First-principles data

bare W(110) vs. a-SiO₂ (4.1 OH/nm²), initial uptake of HfCl4 after the inhibitor CF3COOH (100 Pa; a full layer wherever it stays), precursor at 10 Pa; transition-state theory on optB88-vdW//r2SCAN+rVV10 (no better than guessing on published processes) (remark: r2SCAN+rVV10 missed its lab check on sticking probabilities; first steps on ideal surfaces, not a film's selectivity; one patch of a glass that a learned potential made; the slab has a lower form; this approach missed its lab check on selectivity; uptake on W(110) is rough); log10 of the uptake rate ratio of W(110) to SiO₂ at 150 °C -0.8